{"formula": "In₃P₂As", "sg": "P3m1, no. 156", "xc": "rSCAN", "mh* (harmonic average over directions) [m_0]": 0.114}
{"formula": "Hf₃Zr₃Ge₂O₁₆", "sg": "C2, no. 5", "xc": "PBE", "mh* (harmonic average over directions) [m_0]": 1.991}
{"formula": "AuGaGeSe₄", "sg": "I4̄, no. 82", "xc": "LDA", "mh* (harmonic average over directions) [m_0]": 0.149}
{"formula": "Rb₄Ca₃CdCl₁₂", "sg": "Im3̄m, no. 229", "case": "+1.5% uniaxial deformation along [001], cell otherwise fixed", "xc": "PBEsol", "remark": "doubtful", "mh* (harmonic average over directions) [m_0]": 1.558}
{"formula": "ZnSiO3", "sg": "C2/m", "case": "-2.25% uniaxial strain along [010]", "xc": "AM05", "remark": "doubtful", "mh* (harmonic average over directions) [m_0]": 1.222}
{"formula": "calcite-type ZnCO₃", "xc": "optB88-vdW", "mh* (harmonic average over directions) [m_0]": 1.713}
{"formula": "Ti₃N₂O₃", "sg": "Cm, no. 8", "case": "+1% (010) biaxial strain", "xc": "r2SCAN", "mh* (harmonic average over directions) [m_0]": 1.015, "E_strain [meV/atom]": 1.972, "mean biaxial stress (tension positive) [GPa]": 3.014}
{"formula": "PbAs₂S₄", "sg": "Pnma, no. 62", "case": "-2.25% uniaxial deformation along [001], cell otherwise fixed", "xc": "PBE", "mh* (harmonic average over directions) [m_0]": 0.816, "E_strain [meV/atom]": 1.606, "uniaxial tensile stress (negative in compression) [GPa]": -0.940}
{"formula": "wurtzite CdS", "sg": "P63mc", "xc": "PBEsol", "mh* (harmonic average over directions) [m_0]": 0.325, "measured": "hole mass = 0.8 m_e (density-of-states)"}
{"formula": "WMo3S4Se4", "sg": "Pm", "case": "-2% biaxial strain in the (001) plane", "xc": "GFN1-xTB (tight binding)", "remark": "doubtful: it relaxed to a cell whose proportions differ from the given one's by over 8%", "mh* (harmonic average over directions) [m_0]": 1.261, "E_strain [meV/atom]": 8.642, "mean biaxial stress (tension positive) [GPa]": -3.847}
{"formula": "Sn4S2TeSe", "sg": "Pm", "case": "+2.4% biaxial strain in the (001) plane, other dimensions held", "xc": "optB88-vdW", "mh* (harmonic average over directions) [m_0]": 1.244}
{"formula": "Cs₂Te₃", "sg": "Cmc2₁, no. 36", "case": "[100], [010] shear strain component = +1.5%", "xc": "PBE+D3(BJ)", "mh* (harmonic average over directions) [m_0]": 1.042}
{"formula": "HfZrSi₂O₈", "sg": "Amm2, no. 38", "xc": "LDA", "mh* (harmonic average over directions) [m_0]": 1.448}
{"formula": "cubic CsCaBr₃", "xc": "TASK", "remark": "doubtful", "mh* (harmonic average over directions) [m_0]": 1.593}
{"formula": "Al₂TeSe", "sg": "R3m, no. 160", "xc": "PBE+D3(BJ)", "mh* (harmonic average over directions) [m_0]": 0.342, "G_VRH [GPa]": 17.76, "VRH-averaged elastic modulus E [GPa]": 43.98, "elastic constant C11 [GPa]": 81.42, "elastic constant C12 [GPa]": 20.91}
{"formula": "Ga₂Al₅As₇", "sg": "C2, no. 5", "case": "-3% (100) biaxial strain", "xc": "PBE", "mh* (harmonic average over directions) [m_0]": 0.206}
{"formula": "NaBa3BiO6", "sg": "R-3c", "case": "-1% uniaxial strain along [1-100]", "xc": "LDA", "remark": "doubtful", "mh* (harmonic average over directions) [m_0]": 1.993}
{"formula": "cubic Sb₂O₃", "case": "+0.5% (001) biaxial strain", "xc": "rev-vdW-DF2", "remark": "doubtful", "mh* (harmonic average over directions) [m_0]": 2.178}
{"formula": "CsAgMgSe₂", "sg": "P4̄m2, no. 115", "xc": "LDA", "remark": "doubtful", "mh* (harmonic average over directions) [m_0]": 1.427}
{"formula": "AlGaO₃", "sg": "Cm, no. 8", "xc": "PBEsol", "remark": "doubtful", "mh* (harmonic average over directions) [m_0]": 2.987}
{"formula": "InGa₃Al₂As₆", "sg": "P3m1, no. 156", "case": "-1% (112̄0) biaxial strain", "xc": "r2SCAN", "mh* (harmonic average over directions) [m_0]": 0.232, "E_strain [meV/atom]": 2.334, "mean biaxial stress (tension positive) [GPa]": -1.544}
{"formula": "Zn₃SeTe₂", "sg": "I4̄m2, no. 119", "xc": "rev-vdW-DF2", "mh* (harmonic average over directions) [m_0]": 0.180}
{"formula": "InGa3O6", "sg": "R3", "case": "+2% biaxial strain in the (0001) plane", "xc": "LDA", "mh* (harmonic average over directions) [m_0]": 2.304, "E_strain [meV/atom]": 10.53, "mean biaxial stress (tension positive) [GPa]": 8.444}
{"formula": "bulk Janus 3R-MoSSe", "xc": "PBE", "mh* (harmonic average over directions) [m_0]": 0.779}
{"formula": "Sr₂HfZrO₆", "sg": "P4/mmm, no. 123", "xc": "PBEsol", "remark": "doubtful", "mh* (harmonic average over directions) [m_0]": 1.242}
{"formula": "Li₂TaNbO₆", "sg": "R3̄, no. 148", "xc": "LDA", "mh* (harmonic average over directions) [m_0]": 1.792}
{"formula": "In₂Al₅As₇", "sg": "I4̄m2, no. 119", "case": "+3% (110) biaxial strain", "xc": "PBEsol", "mh* (harmonic average over directions) [m_0]": 0.135, "E_strain [meV/atom]": 12.29, "mean biaxial stress (tension positive) [GPa]": 2.622}
{"formula": "NaLaZr2O6", "sg": "Pmma", "xc": "PBE", "remark": "doubtful", "mh* (harmonic average over directions) [m_0]": 1.161}
{"formula": "B1 MgS", "xc": "PBEsol", "mh* (harmonic average over directions) [m_0]": 0.483}
{"formula": "Li₇TaO₆", "sg": "R3, no. 146", "case": "uniaxial [11̄00] strain of -0.75%", "xc": "PBEsol", "mh* (harmonic average over directions) [m_0]": 1.143, "E_strain [meV/atom]": 0.280, "uniaxial tensile stress (negative in compression) [GPa]": -0.970}
{"formula": "HfZr₃O₈", "sg": "I4̄2m, no. 121", "xc": "PBEsol", "remark": "doubtful", "mh* (harmonic average over directions) [m_0]": 1.504}
{"formula": "2H-SiC", "sg": "P6₃mc, no. 186", "case": "+1.5% (0001) biaxial strain", "xc": "PBE", "mh* (harmonic average over directions) [m_0]": 0.592, "E_strain [meV/atom]": 8.263, "mean biaxial stress (tension positive) [GPa]": 8.186, "measured": "unstrained SiC (4H, P63mc): hole mass = 1 m_e (300 K)"}